Ti₃CrCo₆Si₂(10-12) surface [P3m1] / DFT (r2SCAN) / E_surf 2.47 J/m²